Computed values

Compound, Space group, Case, Functional, Remark, Result
CaLa2HfO6, R3, -, HSE06+BSE, doubtful, lowest direct exciton binding energy 0.860 eV; lowest dipole-allowed exciton energy 5.474 eV; refractive index n at 589 nm with electron-hole interaction 2.102
ZnAlBO4, I-4, -1.6% biaxial strain in the (001) plane, r2SCAN meta-GGA, -, cell volume per atom 10.0 Å³/atom